DFT results

Within r²SCAN, a (310)-oriented surface of zircon (ZrSiO4) is found to have a surface energy of 1.30 J/m². A (10-1)-oriented surface of VCu3O4 [C2/c, no. 15] was studied in r²SCAN (remark: may be polar), where its surface energy equals 0.64 J/m². A (101)-oriented surface of orthorhombic CoSe2 [Pnnm, no. 58] was studied in r²SCAN, where its surface energy equals 0.45 J/m². Within r2SCAN+U, a (001)-oriented surface of α-PbO2-type MnF2 is found to have a surface energy of 0.65 J/m². Within r²SCAN, the (211) surface of tetragonal Mo5Si3 [I4/mcm] is found to have a surface energy of 2.53 J/m². A (010)-oriented surface of Nb4RuBa3LiO15 [Pmc21, no. 26] was studied in r²SCAN, where its surface energy equals 1.10 J/m². The (10-11) surface of Ti2CuBe3 [P63/mmc] was studied in r²SCAN, where its surface energy equals 2.37 J/m². Within r²SCAN, the (210) surface of AlPO4 [P-43m] is found to have a surface energy of 0.76 J/m². A (110)-oriented surface of NiCuKF6 [P4/nmm, no. 129] was studied in r2SCAN+U (remark: may be polar), where its surface energy equals 0.58 J/m². A (10-10)-oriented surface of Cs3Sb2Br9 [P-3m1, no. 164] was studied in r2SCAN+rVV10, where its surface energy equals 0.18 J/m². The (0001) surface of Sb2As2Te3 [R-3m] was studied in r2SCAN+D4, where its surface energy equals 0.22 J/m². Within r2SCAN+rVV10, a (110)-oriented surface of rock salt PbPo is found to have a surface energy of 0.41 J/m². A (11-26)-oriented surface of Ir3B [R-3c, no. 167] was studied in r²SCAN, where its surface energy equals 2.20 J/m². Within PBEsol, a (112)-oriented surface of Co4CrTi3Si4 [Pm, no. 6] is found to have a surface energy of 2.57 J/m². Within r²SCAN, a (010)-oriented surface of ordered Ge0.625Si0.375O2 [Cmmm, no. 65] is found to have a surface energy of 1.22 J/m². Within r²SCAN, a (012)-oriented surface of InPd4Mn3 [Pmma, no. 51] is found to have a surface energy of 1.41 J/m².